rhombohedral ordered Sc0.8In0.2N (R-3m)
functional: r2SCAN meta-GGA
magnetization M: 0.00 μ_B/atom

triclinic NiHf15O32 (P1)
functional: r2SCAN meta-GGA
magnetization M: 0.00 μ_B/atom

PaTc3B2 (P6/mmm)
functional: r2SCAN meta-GGA
magnetization M: 0.00 μ_B/atom

orthorhombic ordered CuIn0.5Ga0.5Se2 (Pmn2_1)
functional: r2SCAN meta-GGA
magnetization M: 0.00 μ_B/atom

tetragonal BiCu15CdZn8Ge7S32 (P-4)
functional: r2SCAN meta-GGA
magnetization M: 0.00 μ_B/atom

hexagonal BiTaSe2 (P-6m2)
functional: r2SCAN+rVV10
magnetization M: 0.00 μ_B/atom

orthorhombic CsCa2Cl5 (Cmmm)
functional: r2SCAN+rVV10
magnetization M: 0.00 μ_B/atom

monoclinic Mg4Hf7N12 (C2)
functional: HSE06 hybrid DFT
magnetization M: 0.00 μ_B/atom

MgSbF5 (P21/c)
functional: r2SCAN meta-GGA
magnetization M: 0.00 μ_B/atom

ZnZrO3 (R3c)
functional: r2SCAN meta-GGA
magnetization M: 0.00 μ_B/atom

monoclinic AgGeSiP3 (Cm)
functional: r2SCAN meta-GGA
magnetization M: 0.00 μ_B/atom

rhombohedral Th2Ni11Zn6 (R-3m)
functional: r2SCAN meta-GGA
magnetization M: 0.00 μ_B/atom